First-principles data

cubic YSc3O6 (Ia-3, #206) / DFT (r2SCAN) / bulk modulus: 175 GPa
cubic CuBC4N4 (copper(I) tetracyanoborate) (P-43m, #215) / DFT (r2SCAN) / bulk modulus: 68 GPa
monoclinic Y4CoSe3 (P2/c, #13) / DFT (r2SCAN) / bulk modulus: 69 GPa
tetragonal TaPd (P4/nmm, #129) / DFT (r2SCAN) / bulk modulus: 221 GPa
ZrCoZn (Imma) / DFT (r2SCAN) / bulk modulus: 123 GPa
cubic Rh2ZnSi (Fm-3m, #225) / DFT (r2SCAN) / bulk modulus: 234 GPa
tetragonal V5Si3 (pentavanadium trisilicide) (I4/mcm, #140) / DFT (r2SCAN) / bulk modulus: 208 GPa
Ti3Ni2Zn3 (P-62m) / DFT (r2SCAN) / bulk modulus: 137 GPa
hexagonal NaBeSb (P63/mmc, #194) / DFT (r2SCAN) / bulk modulus: 37 GPa
monoclinic CaWN3 (C2/m, #12) / DFT (r2SCAN) / bulk modulus: 125 GPa
monoclinic Sc4SbTe4 (C2/m, #12) / r2SCAN+rVV10 / bulk modulus: 51 GPa
Hf2ZrC3 (P-3m1) / DFT (r2SCAN) / bulk modulus: 240 GPa
SrIn2P2 (P63/mmc) / r2SCAN+rVV10 / bulk modulus: 59 GPa
tetragonal PrPd2As2 (I4/mmm, #139) / DFT (r2SCAN) / bulk modulus: 114 GPa
monoclinic La4CoSn (C2/m, #12) / DFT (r2SCAN) / bulk modulus: 41 GPa
tetragonal HoPd5Al2 (I4/mmm, #139) / DFT (r2SCAN) / bulk modulus: 152 GPa
triclinic Sn5O2(PO4)2 (P-1, #2) / DFT (r2SCAN) / bulk modulus: 18 GPa
monoclinic TiW4 (C2/m, #12) / DFT (r2SCAN) / bulk modulus: 269 GPa
trigonal SrAs2O6 (P-31m, #162) / r2SCAN+rVV10 / bulk modulus: 130 GPa
Y5Al2Bi2 (Cmce) / DFT-PBEsol / bulk modulus: 62 GPa
hexagonal MnFeGa (P63/mmc, #194) / DFT (r2SCAN) / bulk modulus: 147 GPa
orthorhombic Ba2MgAsP (Cmc21, #36) / DFT (r2SCAN) / bulk modulus: 39 GPa
zinc-blende GeSi (F-43m) / r2SCAN+rVV10 / bulk modulus: 86 GPa
La2NiGaSi2 (Imm2) / DFT (r2SCAN) / bulk modulus: 89 GPa